Compound  Space group  Case  Theory  Remark  Result
monoclinic hafnium oxide  -  C–S complex (C_O–S_O), charge -1, spin 1/2, on the O site with 4 Hf at a mean 2.20 Å and the O site with 3 Hf at a mean 2.08 Å, about C1 symmetry, nucleus: Hf with 6 O at 2.10 to 2.23 Å, 1 C at 2.20 Å and 1 S at 3.02 Å, 2.2 Å from the atom with the most spin  DD-PBE0 on HSE06 geometries  this charge is never the stable one; the isotropic part lacks core polarization  Hf-177 isotropic HFCC -7.26 MHz; axial part (A∥ − A_iso)/2 of the ¹⁷⁷Hf hyperfine tensor 0.95 MHz
3C-SiC  F-43m  B on Si's site next to B on Si's site, 3C polytype, charge -1, Cs symmetry  HSE06 at r2SCAN's lattice  -  avg. B–C separation (3 C neighbours, B of the defect nearer to its closest C) 1.657 Å; interatomic distance r(B–C) for the 4th shortest bond at the defect 1.675 Å